Calculated properties

Mo(110) slab with a p(2×1) array of O adatoms in threefold-coordinated hollows (½ monolayer), surface Mo atom (bonded to 2 O and 10 Mo, and to O of the adsorbate; 1.1 Å below the adsorbate-free surface's top heavy atom; one of 2 alike) beside intact adsorbed MoO2Cl2, adsorbate coverage of 0.89 per nm²
functional: PBEsol ΔSCF on r2SCAN+rVV10 geometries
remark: its lab check passed, but had no case like this; partly dissociated, with a bond stretched by over 18%
Mo 3d5/2 XPS peak position on a Fermi-referenced binding-energy scale calibrated with one measured line: 228.33 eV
XPS chemical shift of Mo 3d5/2 from the substrate component: 0.43 eV